Simulation summary

GaAl4PAs4 (Cm), Ge substituting for As (site 4 of 4), 1 in 16 / HSE06 / calculated widest gap near the Fermi level: 1.795 eV / calculated gap between filled and empty levels: 0.000 eV
CsCNSe (100) (Pnma, no. 62), 4.0 Å slab / SCAN+rVV10 (remark: doubtful: it includes the strain energy of another functional's geometry) / surface energy: 0.2 J/m²